Calculated properties

- freestanding Hf0.5Zr0.5O2 membrane with (100) faces and 6 cation layers, derived from the polar oIII polymorph (Pca2_1), 4 H2O adsorbed for every 26 Å² of each face, alternately stacked Hf and Zr planes, polar direction parallel to c: HSE06 on r2SCAN+rVV10 geometries (remark: not checked against measurements; the bare film is only metastable; some molecules are loosely bound and turn easily; sensitive to the arrangement of H) change in ionization potential relative to the bare film (from the bulk VBM, averaged over both surfaces) -2.20 eV
- a free-standing (101) film of 8 cation layers cut from polar orthorhombic (Pca21) HfO2, polar axis c, with 5 H2O taken up on each face per 36 Å² cell: one-shot HSE06 on r2SCAN+rVV10 orbitals and geometries (remark: not checked against measurements; the bare film is only metastable; some molecules are loosely bound and turn easily; sensitive to the arrangement of H) change in ionization potential relative to the bare film (from the bulk VBM, averaged over both surfaces) -0.26 eV